Calculated properties

HSEsol run on O₂V(B) finished: magnetic moment = 0.3 μB per atom
GGA-PBEsol run on Mn6RuPdN2 in P4/mmm (remark: doubtful) finished: magnetic moment = 1.2 μB per atom